First-principles data

* Mn2Fe2NiIrAl2 (space group P-4m2, no. 115): DFT (r2SCAN) plasma frequency ω$_{p}$ 2.28 eV, Fermi velocity v$_{F}$ (rms) 1.97 ×10⁵ m/s, electrical resistivity times electron MFP 22.7 ×10⁻¹⁶ Ω m², minimum plasma frequency 0.86 eV, maximum Drude plasma frequency 2.72 eV, ρλ along the most favorable axis 16.3 ×10⁻¹⁶ Ω m²
* SrLaPtAu (space group Amm2): DFT (r2SCAN) plasma frequency ω$_{p}$ 4.04 eV, Fermi velocity v$_{F}$ (rms) 4.81 ×10⁵ m/s, electrical resistivity times electron MFP 15.3 ×10⁻¹⁶ Ω m², minimum plasma frequency 3.46 eV, maximum Drude plasma frequency 4.47 eV, ρλ along the most favorable axis 13.0 ×10⁻¹⁶ Ω m²
* La3Tl5 (space group Cmcm): DFT (r2SCAN) plasma frequency ω$_{p}$ 2.27 eV, Fermi velocity v$_{F}$ (rms) 3.22 ×10⁵ m/s, electrical resistivity times electron MFP 33.0 ×10⁻¹⁶ Ω m², minimum plasma frequency 2.20 eV, maximum Drude plasma frequency 2.36 eV, ρλ along the most favorable axis 30.7 ×10⁻¹⁶ Ω m²
* Mg5Ga2 (space group Ibam): DFT (r2SCAN) plasma frequency ω$_{p}$ 5.08 eV, Fermi velocity v$_{F}$ (rms) 7.76 ×10⁵ m/s, electrical resistivity times electron MFP 15.8 ×10⁻¹⁶ Ω m², minimum plasma frequency 4.97 eV, maximum Drude plasma frequency 5.27 eV, ρλ along the most favorable axis 14.9 ×10⁻¹⁶ Ω m²
* hexagonal NbMnSi (space group P$\bar{6}$2m): DFT (r2SCAN) plasma frequency ω$_{p}$ 1.84 eV, Fermi velocity v$_{F}$ (rms) 1.81 ×10⁵ m/s, electrical resistivity times electron MFP 28.2 ×10⁻¹⁶ Ω m², minimum plasma frequency 1.80 eV, maximum Drude plasma frequency 1.85 eV, ρλ along the most favorable axis 27.5 ×10⁻¹⁶ Ω m²
* trigonal Zr$_{8}$Ga$_{4}$CN$_{3}$ (space group P$\bar{3}$m1): DFT (r2SCAN) plasma frequency ω$_{p}$ 3.28 eV, Fermi velocity v$_{F}$ (rms) 4.59 ×10⁵ m/s, electrical resistivity times electron MFP 22.2 ×10⁻¹⁶ Ω m², minimum plasma frequency 2.59 eV, maximum Drude plasma frequency 3.57 eV, ρλ along the most favorable axis 19.2 ×10⁻¹⁶ Ω m²
* Nb5Pt4Cu (space group P4/mmm): DFT (r2SCAN) plasma frequency ω$_{p}$ 5.82 eV, Fermi velocity v$_{F}$ (rms) 5.88 ×10⁵ m/s, electrical resistivity times electron MFP 9.46 ×10⁻¹⁶ Ω m², minimum plasma frequency 4.05 eV, maximum Drude plasma frequency 6.53 eV, ρλ along the most favorable axis 7.74 ×10⁻¹⁶ Ω m²
* tetragonal Mn$_{3}$Pt (space group I4/mmm): DFT (r2SCAN) plasma frequency ω$_{p}$ 3.35 eV, Fermi velocity v$_{F}$ (rms) 4.05 ×10⁵ m/s, electrical resistivity times electron MFP 19.3 ×10⁻¹⁶ Ω m², minimum plasma frequency 2.69 eV, maximum Drude plasma frequency 3.64 eV, ρλ along the most favorable axis 16.3 ×10⁻¹⁶ Ω m²
* monoclinic Hf$_{3}$TaSb (space group C2/m): DFT (r2SCAN) plasma frequency ω$_{p}$ 2.65 eV, Fermi velocity v$_{F}$ (rms) 2.75 ×10⁵ m/s, electrical resistivity times electron MFP 20.7 ×10⁻¹⁶ Ω m², minimum plasma frequency 1.62 eV, maximum Drude plasma frequency 3.26 eV, ρλ along the most favorable axis 14.2 ×10⁻¹⁶ Ω m²
* cubic BaLaAl$_{4}$ (space group F$\bar{4}$3m): DFT (r2SCAN) plasma frequency ω$_{p}$ 4.12 eV, Fermi velocity v$_{F}$ (rms) 5.87 ×10⁵ m/s, electrical resistivity times electron MFP 18.2 ×10⁻¹⁶ Ω m²
* Ba2Mg3AgGe4 (space group P-4m2): DFT (r2SCAN) plasma frequency ω$_{p}$ 3.97 eV, Fermi velocity v$_{F}$ (rms) 5.99 ×10⁵ m/s, electrical resistivity times electron MFP 20.3 ×10⁻¹⁶ Ω m², minimum plasma frequency 2.26 eV, maximum Drude plasma frequency 4.60 eV, ρλ along the most favorable axis 15.6 ×10⁻¹⁶ Ω m²
* Y3RuBi (space group P21/m): r2SCAN+rVV10 plasma frequency ω$_{p}$ 1.80 eV, Fermi velocity v$_{F}$ (rms) 2.52 ×10⁵ m/s, electrical resistivity times electron MFP 41.0 ×10⁻¹⁶ Ω m², minimum plasma frequency 1.70 eV, maximum Drude plasma frequency 1.86 eV, ρλ along the most favorable axis 37.4 ×10⁻¹⁶ Ω m²
* cubic Fe$_{3}$Ir (space group Fm$\bar{3}$m): DFT (r2SCAN) plasma frequency ω$_{p}$ 5.58 eV, Fermi velocity v$_{F}$ (rms) 7.27 ×10⁵ m/s, electrical resistivity times electron MFP 12.8 ×10⁻¹⁶ Ω m², transport spin polarization 39 %
* LiCo5Al6 (space group Cmmm): DFT (r2SCAN) plasma frequency ω$_{p}$ 4.06 eV, Fermi velocity v$_{F}$ (rms) 4.68 ×10⁵ m/s, electrical resistivity times electron MFP 14.5 ×10⁻¹⁶ Ω m², minimum plasma frequency 2.67 eV, maximum Drude plasma frequency 4.98 eV, ρλ along the most favorable axis 9.83 ×10⁻¹⁶ Ω m²
* rhombohedral SrNiPdZn (space group R3m): DFT (r2SCAN) plasma frequency ω$_{p}$ 4.92 eV, Fermi velocity v$_{F}$ (rms) 7.34 ×10⁵ m/s, electrical resistivity times electron MFP 15.2 ×10⁻¹⁶ Ω m², minimum plasma frequency 3.52 eV, maximum Drude plasma frequency 5.48 eV, ρλ along the most favorable axis 12.5 ×10⁻¹⁶ Ω m²
* monoclinic Ca$_{8}$CuN$_{2}$ (space group C2/m): DFT (r2SCAN) plasma frequency ω$_{p}$ 2.27 eV, Fermi velocity v$_{F}$ (rms) 3.38 ×10⁵ m/s, electrical resistivity times electron MFP 34.3 ×10⁻¹⁶ Ω m², minimum plasma frequency 1.88 eV, maximum Drude plasma frequency 2.56 eV, ρλ along the most favorable axis 27.8 ×10⁻¹⁶ Ω m²